Crystal; Space group; System; Functional; Remark; Result
glassy HfF4; -; ligand transfer F* + BBr3 → Br* + BFBr2, which hands Br to a top Hf atom (originally bonded to 6 F), surface unit cell of 1.39 nm²; RPBE//r2SCAN+rVV10; "not checked against measurements; one site of one small amorphous model"; "E_ads of the reactant prior to reaction (more negative = stronger binding) 0.57 eV; energy of reaction between the separated reactants and the separated products -0.40 eV; E(adsorbed products) − E(separated reactants) 0.34 eV; energy to desorb the gaseous product -0.73 eV"
the reaction TiCpCl3* → Ti(cyclo[CCHCHCHCH])Cl3* + H* on Al-terminated Al3Ti(110) precovered with 17.1 H per nm²; -; 1.4 nm² cell; RPBE//rev-vdW-DF2; "the surface itself rearranges; the layer rearranges into a higher form than its reference, and a lower one may exist; the search may have missed a lower arrangement of the layer; any barrier to entering the layer is left out"; apparent activation energy relative to the gas-phase reactant 1.59 eV
InAl3P4; P-43m; Bi on Al's site, an ordered alloy; r²SCAN; -; "number of singly occupied orbitals in the +2 charge state 0.0; number of singly occupied orbitals in the +1 charge state 1; number of singly occupied orbitals in the 0 charge state 0.0; on-site magnetic moment of Bi in the +1 charge state, integrated over the PAW sphere -0.01 μB"
amorphous indium gallium oxide with an atomic In:Ga ratio of 1:5; -; "O atom (bonded to 3 Ga; 3.86 Å from the defect) at an O vacancy with two H 3.9 and 4.1 Å away (charge 0; as two H on metals; the missing O was bonded to 3 Ga; the metals nearest to the vacant site are Ga at 2.1 Å, Ga at 2.1 Å, Ga at 2.8 Å, Ga at 2.9 Å and Ga at 2.9 Å)"; HSE06 on r2SCAN geometries; "such values missed their lab check; a learned potential made the glass; includes a lasting rearrangement of the glass"; NQCC C_Q for ¹⁷O 5.27 MHz
β-Si3N4(0001) with 6.0 NH2/nm² and 6.0 NH/nm²; -; "band of the rock of NH2 bonded to Hf and Si (mixed with the Si-N stretch of NH2 bonded to Hf and Si; one mode per cell) at the reacting site before the step N-HfCl(NH2)2* + NH3 → N-Hf(NH2)3* + HCl (earlier: HfCl4 binds at N-H and loses Cl as HCl, then NH3 replaces the grafted group's Cl with NH2, releasing HCl (twice)), 1.5 nm² supercell"; rev-vdW-DF2; "not checked against measurements; less sure, as it couples to atoms that were held"; infrared intensity I⊥ (per cell, field perpendicular to the surface plane) 0.0 km/mol
ruthenia (RuO2); #136; Cl hopping between interstitial positions, in its stable configuration Cl displaces O and occupies its site, along [001], where diffusion is fastest, HCl and H2 partial pressures of 1 bar each, dilute limit assumed, compound formation neglected; RPBE + harmonic transition-state theory on rescaled r2SCAN geometries and vibrations; "not checked against measurements; run without spin, though r2SCAN would give the crystal moments; one saddle of the network is mostly a move of host atoms, with an assumed prefactor; an unconverged hop may be higher; reaching this path from the most stable site may cost more"; "log10 permeability in atoms/(m·s) at 100 °C -81.1; log10 permeability in atoms/(m·s) at 400 °C -37.4; log10 permeability in atoms/(m·s) at 800 °C -17.1"
3C-carborundum; #216; Cr_C, q = +2, spin moment 2 μB, Cr relaxed off-site into an interstitial-vacancy-like configuration, defect density 1e20 cm⁻³, without phonon-carrier scattering; PBEsol (partly with r2SCAN force constants) + T-matrix and Boltzmann transport; "the same calculation in r2SCAN missed its lab check on dopants that give free carriers; the defect's scattering is probably a little low; leaves out scattering by the defect's spin or reorientation; may not be converged in the phonon mesh; from a small supercell, whose images affect the defect strongly; the force constants are rough; sensitive to a small gap between the defect's levels"; lattice thermal conductivity at 300 K with defect scattering from force-constant changes only 135 W m⁻¹ K⁻¹
HCOOH* → HCOO* + H*, Ir(111), 2.5 Me-amd nm⁻² precoverage; -; 1.61 nm² cell, Me-amd: N,N'-dimethylacetamidinate; harmonic transition-state theory on optB88-vdW//rev-vdW-DF2; "the same calculation in rev-vdW-DF2 missed its lab check on clean surfaces' barriers; the barrier may be too high, as the path starts above the reactants' lowest state"; "decadic logarithm of the forward rate coefficient in s⁻¹ at 200 °C 8.2; decadic logarithm of the forward rate coefficient in s⁻¹ at 300 °C 8.8; decadic logarithm of the forward rate coefficient in s⁻¹ at 400 °C 9.1; log10 of the reverse reaction rate per site in s⁻¹ at unit coverages and 300 °C 6.2"